DFT-r2SCAN gives Er-124 (Ba2ErCu4O8) (remark: 4f moments left out) a logarithmic volume derivative of the magnetic moment of 0.23 and a bulk modulus B of 111 GPa.
DFT-r2SCAN gives Y5Fe2Bi (I4/mcm) a logarithmic volume derivative of the magnetic moment of 0.65 and a bulk modulus B of 53.1 GPa.
DFT-r2SCAN predicts that Ti3MoIr (Cmcm) has a logarithmic volume derivative of the magnetic moment of 1.67 and a bulk modulus B of 177 GPa.
DFT-r2SCAN gives TiFeCo2Ir2Al2 (P-4m2) a logarithmic volume derivative of the magnetic moment of 0.63 and a bulk modulus B of 211 GPa.